Calculations on the reaction Mo((CH3)3CN)2(N(CH3)2)2* → Mo(CH3C(CH2)(CH3)N)((CH3)3CN)(N(CH3)2)2* + H* on Mo(110) precovered with 1.1 (CH3)3CN per nm² (1.75 nm² cell) with harmonic transition-state theory on optB88-vdW//rev-vdW-DF2 (remark: the same calculation in rev-vdW-DF2 missed its lab check on clean surfaces' barriers; may be too fast, as any rise to the separated fragments isn't counted) yield a log10 γ (reaction probability per gas-phase collision with the surface, no blocking by the layer, 300 °C) of 0.0.
With harmonic transition-state theory on optB88-vdW//rev-vdW-DF2, we obtain for the reaction CO2* → CO* + O* on Ru(0001) precovered with 9.8 CO per nm² (1.02 nm² cell) (remark: the same calculation in rev-vdW-DF2 missed its lab check on clean surfaces' barriers; the barrier may be too high, as the path starts above the reactants' lowest state; any barrier to entering the layer is left out) a log10 γ (reaction probability per gas-phase collision with the surface, no blocking by the layer, 300 °C) of -5.2.
Calculations on the reaction Rh(acac)(cod)* → Rh(cod)* + acac* on Rh(111) precovered with 3.8 NH per nm² (1.57 nm² cell, acac: acetylacetonate, cod: 1,5-cyclooctadiene) with harmonic transition-state theory on r2SCAN+rVV10//rev-vdW-DF2 (remark: the same calculation in rev-vdW-DF2 missed its lab check on clean surfaces' barriers; any barrier to entering the layer is left out; DFT didn't follow the whole path; the slab's lower magnetic state isn't used; may be too fast, as any rise to the separated fragments isn't counted) yield a log10 γ (reaction probability per gas-phase collision with the surface, no blocking by the layer, 300 °C) of 0.0.